According to MACE-MPA-0 (machine-learned potential), monoclinic La2ScInO6 (lanthanum scandium indium oxide) (P2_1/c, #14) has a K_0 of 150 GPa.

At the r2SCAN+D3(BJ) level, hexagonal CdIn2SnO6 (cadmium indium tin oxide) (P-6m2, #187) shows an average DOS within approximately ±0.2 eV of the Fermi level of 0.084 states/eV per atom.